V_O in low-density a-InGaZnO4 (4.75 g/cm³), 168-atom model no. 7; DD-PBE0 + transition-state theory with r2SCAN prefactors (remark: a learned potential made the glass; not checked against measurements); log10 of the defect diffusion coefficient in cm²/s for charge state +2 at 100 °C -25.5; log10 of the defect diffusion coefficient in cm²/s for charge state +2 at 200 °C -20.8; log10 of the defect diffusion coefficient in cm²/s for charge state +2 at 300 °C -17.7; log10 of the defect diffusion coefficient in cm²/s for charge state +2 at 400 °C -15.6